Calculated properties

Within transition-state theory on rev-vdW-DF2//r2SCAN+rVV10 (no better than guessing on published processes), the initial uptake of bis(cyclopentadienyl)dihydridomolybdenum after the inhibitor bis(dimethylamino)dimethylsilane (100 Pa; a full layer wherever it stays) on bare Mo(110) vs. a-SiO2 (4.1 OH/nm²) (precursor at 10 Pa) (remark: this method missed its lab check on sticking probabilities; first steps on ideal surfaces, not a film's selectivity; one patch of a glass that a learned potential made; the slab has a lower form; this approach missed its lab check on selectivity; uptake on Mo(110) is rough; uptake on SiO2 is rough) is found to have a log10[uptake rate on Mo(110) / uptake rate on SiO2] at 150 °C of 16.4 and a log10[uptake rate on Mo(110) / uptake rate on SiO2] at 250 °C of 13.2.